Calculated properties

When a neutral vacancy on the aluminum sublattice (VAl) (15-fold site) in Al3Fe5B2 (P4/mbm) (40-atom cell, from the pure elements) is calculated with PBEsol, the formation energy is 3.53 eV.
When the (110) face of zinc molybdenum oxide (ZnMoO4) (P2/c) (3.6 Å film) is calculated with HISS, the electron affinity is 3.71 eV.
When a neutral vacancy on the sulfur sublattice (v_S) (next to 1 Hf and 2 V) in a sheet of VHf2S4Te2 (27-atom cell) is calculated with HSE06, the work function is 5.69 eV.
We ran SevenNet-l3i5 (machine-learned potential) on Cu2HgGeSe2Te2 (Fmm2) and found that its volume is 26.7 Å³ per atom.